Task: estimate the rev-vdW-DF2 result for gallium atom replacing sulfur in a free-standing 2H-WS$_{2}$ monolayer.
Answer: most stable charge with Fermi level in mid gap 0.00 e

Task: estimate the dielectric-dependent range-separated hybrid r2SCAN result for free-standing 2H-WSe$_{2}$ monolayer containing Hf_W beside V_Se.
Answer: most stable charge with Fermi level in mid gap -1 e, highest stable charge 1 e and lowest stable charge -2 e

Q: What does rev-vdW-DF2 give for a complex of two neighboring Cl_S defects, one in each S plane, in free-standing single-layer 2H-MoS$_{2}$?
A: The most stable charge with Fermi level in mid gap is 1 e.

Q: What does dielectric-dependent range-separated hybrid r2SCAN give for OH-for-S substitution in a free-standing octahedral (1T) ZrS$_{2}$ monolayer?
A: The most stable charge with Fermi level in mid gap is 1 e, the highest stable charge is 1 e and the lowest stable charge is -1 e.

Q: What does dielectric-dependent range-separated hybrid r2SCAN give for substitutional P on the N site (P_N) in freestanding monolayer h-BN?
A: The most stable charge with Fermi level in mid gap is 0.00 e, the highest stable charge is 0.00 e and the lowest stable charge is -1 e.

Q: What does dielectric-dependent range-separated hybrid r2SCAN give for magnesium atom replacing molybdenum in a free-standing 2H-MoTe$_{2}$ monolayer?
A: The most stable charge with Fermi level in mid gap is -1 e, the highest stable charge is 1 e and the lowest stable charge is -2 e.

Task: estimate the dielectric-dependent range-separated hybrid r2SCAN result for an adatom of H on free-standing monolayer 2H-MoSe2.
Answer: most stable charge with Fermi level in mid gap 0.00 e, highest stable charge 1 e and lowest stable charge -1 e

Task: estimate the dielectric-dependent range-separated hybrid r2SCAN result for an adatom of F on free-standing monolayer 1T-SnS2.
Answer: most stable charge with Fermi level in mid gap 1 e, highest stable charge 1 e and lowest stable charge -1 e